DFT results

r²SCAN+rVV10 shifted to the HSE06 gap gives CsRb3Ag2P2 in Pm a principal refractive index at 589 nm (axis inclined 34° to c) of 2.56, a 589 nm refractive index along an indicatrix axis inclined at 50° to a of 3.16 and a refractive index along the b axis at 589 nm of 3.47.
r²SCAN+rVV10 shifted to the HSE06 gap gives monoclinic HgAgTlS2 in C2/m a principal refractive index at 589 nm (axis inclined 16° to c) of 3.08, a 589 nm refractive index along an indicatrix axis inclined at 26° to a of 3.49 and a refractive index along the b axis at 589 nm of 3.63.
r²SCAN+rVV10 shifted to the HSE06 gap predicts that monoclinic C16H8I2N2O2 in P2_1/c has a 589 nm refractive index along an indicatrix axis inclined at 33° to a of 0.00, a refractive index along the b axis at 589 nm of 1.86 and a principal refractive index at 589 nm (axis inclined 40° to c) of 2.05.
r²SCAN shifted to the HSE06 gap predicts that orthorhombic Hf3Sr4O10 in Cmce has a refractive index for 589 nm light polarised parallel to the a-axis of 1.98, a refractive index along the b axis at 589 nm of 1.96 and a refractive index at 589 nm for light polarized along c of 1.96.